formula	space group	system	theory	remark	result
Ta2WCu	P4/mmm, tetragonal	-	DFT (PBEsol)	without LO-TO splitting	top zone-centre optical mode 196 1/cm
HfZrMoSi2	Cmmm	-	DFT-LDA	-	mean density of states in a window of roughly ±0.4 eV centred on E_F 0.379 states/eV per atom
Yb4Rh7As6	Im-3m	neutral Yb vacancy, 34-atom cell	optPBE-vdW	doubtful; 4f moments left out	total spin magnetic moment of the cell 0.000 μB
MgCu2In (110) surface	Fm-3m, cubic	film thickness 11.1 Å	r2SCAN+SOC	-	WF 4.22 eV